Simulation summary

- TiNbRu₂ in R3̄m: GGA-PBEsol density 9.61 g/cc, total DOS at the Fermi energy 1.03 per eV per atom
- MgSeS in P213: r²SCAN+rVV10 density 3.66 g/cc, signed distance to the hull of all other phases (positive above) 74 meV per atom, E_coh per atom 3.59 eV atom⁻¹
- TbMnN₂ in P4/mmm: r²SCAN density 8.36 g/cc, signed distance to the hull of all other phases (positive above) 84 meV per atom, total DOS at the Fermi energy 0.23 per eV per atom
- BiSbO₂I₂ in P4mm: r²SCAN+rVV10 density 7.18 g/cc, signed distance to the hull of all other phases (positive above) 51 meV per atom, E_coh per atom 3.33 eV atom⁻¹